Computed values

| Formula | Space group | Case | Functional | Remark | Result |
|---|---|---|---|---|---|
| LuPdAs | P31m | neutral H interstitial, 27-atom cell, from the pure elements | HSE06 | doubtful: it includes the strain energy of another functional's geometry | defect formation energy 1.21 eV |
| FeInSc2(110) slab | #123 | slab thickness = 4.5 Å | PBEsol | - | density of states within about 0.2 eV of the Fermi level 0.934 states/eV per atom |